Crystal, Theory, Remark, Exchange activation energy [eV], Solute relaxation volume Ω_rel [Å^3], Attempt frequency ν0 [THz], log₁₀ solute diffusivity (cm²/s)
Mg in Al at 205 °C and +0.4 GPa, VASP (PBE), positive pressure is hydrostatic tension, 0.423, 5.06, 5.24, -13.98